DFT results

Calculations on ordered Mg0.5Zn0.5BeS2 [P-42m, tetragonal] (-1% biaxial strain in the (001) plane) with r²SCAN yield a minimum optical phonon frequency ω_min at the Γ point (imaginary modes negative) of 121.2 cm^-1.

Calculations on Na2LiRhH6 [P-3m1, trigonal] (+0.8% biaxial strain in the (0001) plane) with HSE yield a minimum optical phonon frequency ω_min at the Γ point (imaginary modes negative) of 69.74 cm^-1.

With PET-OMat-S+D3(BJ) (machine-learned potential), we obtain for KNa2Au3SbAs [R3m, rhombohedral] a minimum optical phonon frequency ω_min at the Γ point (imaginary modes negative) of 34.49 cm^-1.

Calculations on InHSe [P-1, triclinic] with HSE06+D3(BJ) yield a minimum optical phonon frequency ω_min at the Γ point (imaginary modes negative) of 40.06 cm^-1.